DFT results

Crystal, Symmetry, Case, Theory, Result
VW2MoSi8, P2/m, -1% equibiaxial strain in (010), PET-MAD-S 1.6 (machine-learned potential), strain energy Es 4.420 meV/atom; average of the two in-plane principal stresses (tension taken as positive) -5.518 GPa
LiSbSe2, -, "nanosheet, +1% in-plane biaxial strain", MACE-MPA-0+D3(BJ) (machine-learned potential), strain energy Es 1.494 meV/atom; mean in-plane 2D stress (positive = tensile) 1.203 N/m
WSeTe, P6_3mc, -1.5% equibiaxial strain in (0001), PET-OMat-S+D3(BJ) (machine-learned potential), strain energy Es 6.025 meV/atom; average of the two in-plane principal stresses (tension taken as positive) -2.960 GPa
Ti3MoS7Se, P3m1, +3.6% uniaxial strain along [11-20], PBE+D3(BJ), strain energy Es 9.359 meV/atom; uniaxial stress σ (positive in tension) 4.563 GPa
Sn3SiO8, Immm, +2.25% biaxial (001) strain at constant perpendicular cell length, MACE-MPA-0 (machine-learned potential), strain energy Es 16.92 meV/atom; average of the two in-plane principal stresses (tension taken as positive) 10.05 GPa
orthorhombic chromium monoboride, -, -0.8% equibiaxial strain in (001), SevenNet-l3i5 (machine-learned potential), strain energy Es 1.591 meV/atom; average of the two in-plane principal stresses (tension taken as positive) -3.832 GPa
Hf2S3Se, -, "nanosheet, uniaxial strain εyy = +0.75%, y in-plane and ⊥ shortest lattice vector", RPBE, "strain energy Es 0.438 meV/atom; in-plane uniaxial stress (+ tensile, − compressive) 0.531 N/m"
HfZrTiSiO8, P2, -2% equibiaxial strain in (100), MACE-MPA-0+D3(BJ) (machine-learned potential), strain energy Es 6.785 meV/atom; average of the two in-plane principal stresses (tension taken as positive) -4.508 GPa